DFT results

| Formula | Symmetry | System | Functional | Remark | Result |
|---|---|---|---|---|---|
| Ge3Si7 | I-4m2 | neutral V_{Si} defect (site 2 of 4), supercell of 50 atoms | HSE06 | - | theoretical occupied-unoccupied gap 0.000 eV |
| MgSb2F8 | C2/m | atomically thin sheet, 2 layers thick | HSE06+D3 | doubtful | conduction-band effective mass 2.50 mₑ |